{"formula": "TlAsGe2N4", "sg": "No. 82", "case": "at 4 GPa", "xc": "DFT-PBEsol", "mean atomic volume [A^3/atom]": 13}
{"formula": "ZnTe", "sg": "No. 186", "experimental value": "ZnTe (F-43m): density = 5.51 g/cm³ (300 K)", "xc": "DFT-PBEsol", "density ρ [g/cm³]": 5.727, "avg. NN distance rNN [Å]": 2.628, "lattice parameter a [Å]": 4.291, "unit-cell parameter c [Å]": 28.07, "⟨dNN⟩ (Te site, 4-fold coordination) [Å]": 2.629}